Computed values

Nb (Fm-3m, No. 225) / r2SCAN / density of states N(E) averaged over approximately E_F ± 0.2 eV 1.350 states/eV per atom / average electron speed at the Fermi level 5.362 10⁵ m/s
Mn2Fe3Co2 (Cm) / N12 / density of states N(E) averaged over approximately E_F ± 0.2 eV 1.549 states/eV per atom / spin polarization near E_F 8.39 % / largest local magnetic moment (spin contribution) 2.162 μB
Hf2VS5Te (P3m1) / LDA / density of states N(E) averaged over approximately E_F ± 0.2 eV 0.389 states/eV per atom / spin polarization near E_F 66.73 % / largest local magnetic moment (spin contribution) 1.164 μB
Nb2TaSiGe5 (C2, No. 5), biaxial ε_∥ = +2.4%, (001) plane / r2SCAN+SOC / density of states N(E) averaged over approximately E_F ± 0.2 eV 0.358 states/eV per atom
HfMnCoPt (Pmmm), +1% biaxial strain in the (001) plane, other dimensions held / PBEsol / density of states N(E) averaged over approximately E_F ± 0.2 eV 0.612 states/eV per atom / average electron speed at the Fermi level 3.589 10⁵ m/s / spin polarization near E_F -68.92 % / largest local magnetic moment (spin contribution) 3.186 μB / strain energy 3.798 meV atom⁻¹ / mean biaxial stress (tension positive) 4.185 GPa
FePdS2 (iron palladium sulfide) (P-6m2, No. 187), uniaxial strain ε = -3% along [0001] / r2SCAN / density of states N(E) averaged over approximately E_F ± 0.2 eV 0.511 states/eV per atom / average electron speed at the Fermi level 3.977 10⁵ m/s / spin polarization near E_F 24.74 % / largest local magnetic moment (spin contribution) 2.522 μB
CaScSb2 (calcium scandium antimonide) (I4/mmm, No. 139), biaxial ε_∥ = +1.2%, (001) plane / HSE06 / density of states N(E) averaged over approximately E_F ± 0.2 eV 0.569 states/eV per atom / strain energy 2.260 meV atom⁻¹ / mean biaxial stress (tension positive) 1.062 GPa
BaAg2GeSe3S (Cm, No. 8), biaxial ε_∥ = -0.75%, (010) plane / PBEsol / density of states N(E) averaged over approximately E_F ± 0.2 eV 0.011 states/eV per atom / strain energy 0.700 meV atom⁻¹ / mean biaxial stress (tension positive) -0.552 GPa
UGe3 (uranium germanide) (Pm-3m, No. 221) / PBEsol / density of states N(E) averaged over approximately E_F ± 0.2 eV 0.951 states/eV per atom / average electron speed at the Fermi level 3.455 10⁵ m/s / Voigt–Reuss–Hill shear modulus 76.35 GPa / Hill Young's modulus E_H 190.3 GPa / elastic tensor component C11 199.4 GPa / elastic tensor component C12 88.02 GPa
intermetallic TiAl2 (Cmmm, No. 65), biaxial ε_∥ = +2.25%, (100) plane / PBEsol / density of states N(E) averaged over approximately E_F ± 0.2 eV 0.437 states/eV per atom / strain energy 10.55 meV atom⁻¹ / mean biaxial stress (tension positive) 4.646 GPa
CaNiO2 (calcium nickel oxide) (P4/mmm, No. 123) / PBEsol / density of states N(E) averaged over approximately E_F ± 0.2 eV 0.594 states/eV per atom / average electron speed at the Fermi level 2.481 10⁵ m/s / spin polarization near E_F -53.26 % / largest local magnetic moment (spin contribution) 0.367 μB
intermetallic PtRhNiAl3 (P4mm, No. 99), uniaxial strain ε = +1.2% along [110] / LDA / density of states N(E) averaged over approximately E_F ± 0.2 eV 0.404 states/eV per atom
intermetallic MnCoZn2 (I4/mmm, No. 139), pressure: 3 GPa / r2SCAN+rVV10 / density of states N(E) averaged over approximately E_F ± 0.2 eV 0.268 states/eV per atom / average electron speed at the Fermi level 7.180 10⁵ m/s / spin polarization near E_F -9.53 % / largest local magnetic moment (spin contribution) 3.624 μB
B2 VRu (Pm-3m, No. 221), pressure: 4 GPa / r2SCAN / density of states N(E) averaged over approximately E_F ± 0.2 eV 1.519 states/eV per atom / average electron speed at the Fermi level 3.267 10⁵ m/s
YTi2N3 (yttrium titanium nitride) (I4/mmm, No. 139), biaxial ε_∥ = -1%, (001) plane / PBEsol (remark: doubtful: the average over energy may be far from the value at the Fermi level itself, and can even change the other way) / density of states N(E) averaged over approximately E_F ± 0.2 eV 0.396 states/eV per atom
intermetallic CaYAg2Ga4 (Amm2, No. 38) / MS0 / density of states N(E) averaged over approximately E_F ± 0.2 eV 0.302 states/eV per atom
TiP (titanium phosphide) (Fm-3m, No. 225), using the ScP cell parameters / rSCAN / density of states N(E) averaged over approximately E_F ± 0.2 eV 0.901 states/eV per atom / average electron speed at the Fermi level 4.168 10⁵ m/s
intermetallic YPd2Al (P6_3/mmc, No. 194) / MS-PBEl / density of states N(E) averaged over approximately E_F ± 0.2 eV 0.575 states/eV per atom
Sn2CoN2 (tin cobalt nitride) (I4/mmm, No. 139) / r2SCAN / density of states N(E) averaged over approximately E_F ± 0.2 eV 0.476 states/eV per atom / spin polarization near E_F -33.40 %
W2MoCo (R-3m) / BEEF-vdW / density of states N(E) averaged over approximately E_F ± 0.2 eV 0.946 states/eV per atom / average electron speed at the Fermi level 4.109 10⁵ m/s / spin polarization near E_F -10.19 % / largest local magnetic moment (spin contribution) 1.005 μB
TiPdAu6 (C2/m), +1% uniaxial strain along [100] / r2SCAN / density of states N(E) averaged over approximately E_F ± 0.2 eV 0.564 states/eV per atom / strain energy 0.438 meV atom⁻¹ / longitudinal stress in uniaxial tension (+) or compression (−) 0.760 GPa
V6C3N (R3, No. 146) / SCAN / density of states N(E) averaged over approximately E_F ± 0.2 eV 0.629 states/eV per atom
intermetallic HfZrMn4 (F-43m, No. 216), parallel spins / PBEsol / density of states N(E) averaged over approximately E_F ± 0.2 eV 1.068 states/eV per atom / spin polarization near E_F 36.88 % / largest local magnetic moment (spin contribution) 0.788 μB
intermetallic Y2Ni2Zn (Immm, No. 71) / SCAN+rVV10 / density of states N(E) averaged over approximately E_F ± 0.2 eV 0.622 states/eV per atom